HfO2(-111) (monoclinic, clean surface), one impact of a neutral 25 eV H atom, perpendicular impact on a slab at 0 K, lateral offsets of 0.80 Å from O lying 1.2 Å below the uppermost host atom and 1.59 Å from Hf lying 1.2 Å below it, depth negative above that atom; r2SCAN molecular dynamics (remark: one trajectory, not a mean); E_kin,proj(t = 0.1 fs) 25.05 eV; E_kin,proj(t = 1 fs) 25.10 eV; E_kin,proj(t = 1.9 fs) 25.12 eV; E_kin,proj(t = 2.9 fs) 24.91 eV; E_kin,proj(t = 3.8 fs) 23.97 eV; E_kin,proj(t = 4.7 fs) 21.05 eV
RhAl (Pm-3m, No. 221), unsupported Ø 1.46 nm nanowire with [100] axial orientation, made, 38-atom Al19Rh19 repeat unit; r²SCAN; g(EF), electronic density of states per atom at the Fermi level 0.206 states/(eV atom)